Within HSE06 on r2SCAN geometries, a Ga atom (bonded to 4 O at 1.79 to 1.99 Å) in amorphous oxide with a metal composition of In:Ga:Zn = 2:3:1 (pristine, quenched model 6) (remark: such values missed their lab check; a learned potential made the glass; the sign means little, as η is near 1) is found to have a ⁷¹Ga quadrupolar coupling constant C_Q of -20.3 MHz.